1. Zr6C2N (P-31m, trigonal): r2SCAN average partial charge on zirconium by Bader partitioning 1.07 e, average partial charge on carbon by Bader partitioning -2.23 e, average partial charge on nitrogen by Bader partitioning -1.94 e
2. NaLiCu2F8 (I422, tetragonal): r2SCAN average partial charge on sodium by Bader partitioning 0.91 e, average partial charge on lithium by Bader partitioning 0.94 e, average partial charge on copper by Bader partitioning 1.60 e, average partial charge on fluorine by Bader partitioning -0.63 e
3. FePd2Au (P4/mmm, tetragonal): r2SCAN average partial charge on iron by Bader partitioning 0.87 e, average partial charge on palladium by Bader partitioning -0.22 e, average partial charge on gold by Bader partitioning -0.43 e
4. K2LiNp3S8 (P1, triclinic): r2SCAN+rVV10 average partial charge on potassium by Bader partitioning 0.85 e, average partial charge on lithium by Bader partitioning 0.91 e, average partial charge on neptunium by Bader partitioning 2.04 e, average partial charge on sulfur by Bader partitioning -1.09 e
5. C8H8BiCl3N4 (P-1, triclinic): r2SCAN+rVV10 average partial charge on bismuth by Bader partitioning 1.78 e, average partial charge on carbon by Bader partitioning 0.56 e, average partial charge on nitrogen by Bader partitioning -1.31 e, average partial charge on hydrogen by Bader partitioning 0.12 e, average partial charge on chlorine by Bader partitioning -0.66 e
6. EuPtGe (P2_13, cubic): r2SCAN average partial charge on europium by Bader partitioning 1.39 e, average partial charge on platinum by Bader partitioning -1.36 e, average partial charge on germanium by Bader partitioning -0.03 e
7. La3SiN (P4/mbm): r2SCAN+rVV10 average partial charge on lanthanum by Bader partitioning 1.29 e, average partial charge on silicon by Bader partitioning -2.03 e, average partial charge on nitrogen by Bader partitioning -1.83 e
8. K2Mo2O5(SeO3)2 (Pnma): r2SCAN average partial charge on potassium by Bader partitioning 0.89 e, average partial charge on molybdenum by Bader partitioning 2.82 e, average partial charge on selenium by Bader partitioning 2.10 e, average partial charge on oxygen by Bader partitioning -1.06 e
9. La4RhSb (C2/c, monoclinic): r2SCAN average partial charge on lanthanum by Bader partitioning 0.83 e, average partial charge on rhodium by Bader partitioning -1.57 e, average partial charge on antimony by Bader partitioning -1.75 e
10. SrYCu2O5 (P4/mmm): r2SCAN average partial charge on strontium by Bader partitioning 1.64 e, average partial charge on yttrium by Bader partitioning 2.24 e, average partial charge on copper by Bader partitioning 1.23 e, average partial charge on oxygen by Bader partitioning -1.27 e
11. SrNbSi2O7 (C2, monoclinic): r2SCAN average partial charge on strontium by Bader partitioning 1.66 e, average partial charge on niobium by Bader partitioning 2.58 e, average partial charge on silicon by Bader partitioning 3.32 e, average partial charge on oxygen by Bader partitioning -1.55 e
12. FePd9Bi2 (P4/mmm): r2SCAN average partial charge on iron by Bader partitioning 0.84 e, average partial charge on palladium by Bader partitioning -0.24 e, average partial charge on bismuth by Bader partitioning 0.68 e
13. ScCd2Sn (P4/mmm, tetragonal): r2SCAN average partial charge on scandium by Bader partitioning 1.42 e, average partial charge on cadmium by Bader partitioning -0.29 e, average partial charge on tin by Bader partitioning -0.83 e
14. Ta2Nb2Mn (I4/mmm, tetragonal): r2SCAN average partial charge on tantalum by Bader partitioning 0.31 e, average partial charge on niobium by Bader partitioning 0.04 e, average partial charge on manganese by Bader partitioning -0.70 e
15. Y5RuPd4 (P4/mmm, tetragonal): r2SCAN average partial charge on yttrium by Bader partitioning 1.62 e, average partial charge on ruthenium by Bader partitioning -1.76 e, average partial charge on palladium by Bader partitioning -1.58 e
16. RbAg4Cu3F12 (Im-3): r2SCAN+U average partial charge on rubidium by Bader partitioning 0.91 e, average partial charge on silver by Bader partitioning 0.93 e, average partial charge on copper by Bader partitioning 1.37 e, average partial charge on fluorine by Bader partitioning -0.73 e
17. C14H8Br2 (P2_1, monoclinic): r2SCAN+rVV10 average partial charge on carbon by Bader partitioning -0.02 e, average partial charge on hydrogen by Bader partitioning 0.06 e, average partial charge on bromine by Bader partitioning -0.10 e
18. Na2AuSbCl6 (P1): r2SCAN+rVV10 average partial charge on sodium by Bader partitioning 0.89 e, average partial charge on gold by Bader partitioning 0.34 e, average partial charge on antimony by Bader partitioning 1.67 e, average partial charge on chlorine by Bader partitioning -0.63 e
19. FeSb2O6 (P42/mnm): r2SCAN+U average partial charge on iron by Bader partitioning 1.54 e, average partial charge on antimony by Bader partitioning 3.09 e, average partial charge on oxygen by Bader partitioning -1.29 e
20. sodium tantalate (Cmcm, orthorhombic): r2SCAN average partial charge on sodium by Bader partitioning 0.89 e, average partial charge on tantalum by Bader partitioning 3.06 e, average partial charge on oxygen by Bader partitioning -1.32 e
21. Sr2ZnTaO6 (C2/m, monoclinic): r2SCAN average partial charge on strontium by Bader partitioning 1.64 e, average partial charge on zinc by Bader partitioning 1.49 e, average partial charge on tantalum by Bader partitioning 2.93 e, average partial charge on oxygen by Bader partitioning -1.28 e
22. La3Pd8Cu (R3m): r2SCAN average partial charge on lanthanum by Bader partitioning 1.51 e, average partial charge on palladium by Bader partitioning -0.55 e, average partial charge on copper by Bader partitioning -0.14 e
23. Fr2NbF6 (C2/m, monoclinic): r2SCAN average partial charge on francium by Bader partitioning 0.95 e, average partial charge on niobium by Bader partitioning 2.70 e, average partial charge on fluorine by Bader partitioning -0.77 e
24. TiMnPt2 (P4/mmm, tetragonal): r2SCAN average partial charge on titanium by Bader partitioning 1.51 e, average partial charge on manganese by Bader partitioning 0.72 e, average partial charge on platinum by Bader partitioning -1.12 e